1. hydrogenation of hfac* by N2H4* to hfacH* and NH2NH* on Ru(0001), Hhfac: hexafluoroacetylacetone (enol), hfac: hexafluoroacetylacetonate: harmonic transition-state theory on r²SCAN+rVV10//rev-vdW-DF2 (remark: the same calculation in rev-vdW-DF2 missed its lab check on barriers; a lower minimum lies just before the saddle) log10 of the forward rate constant in s⁻¹ (200 °C, per site at unit coverages) 9.2, log10 of the forward rate constant in s⁻¹ (300 °C, per site at unit coverages) 9.7, log10 of the forward rate constant in s⁻¹ (400 °C, per site at unit coverages) 10.1
2. Langmuir–Hinshelwood step MoF6* + Si* → MoF5* + SiF* on the (110) surface of Mo precovered with 10.7 Si per nm², slab area 1.12 × 10⁻¹⁴ cm² per cell: harmonic transition-state theory on optB88-vdW//rev-vdW-DF2 (remark: the same calculation in rev-vdW-DF2 missed its lab check on clean surfaces' barriers; the surface itself rearranges; an adsorbed state may be short-lived; only an estimate, as no saddle converged; may be too fast, as any rise to the separated fragments isn't counted; further bonds break past the saddle) log10 of the forward rate constant in s⁻¹ (200 °C, per site at unit coverages) 6.8, log10 of the forward rate constant in s⁻¹ (300 °C, per site at unit coverages) 7.8, log10 of the forward rate constant in s⁻¹ (400 °C, per site at unit coverages) 8.5